Simulation summary

Task: estimate the r2SCAN result for ZrAuZn (P63/mmc).
Answer: ΔH<sub>f</sub> -0.5 eV/atom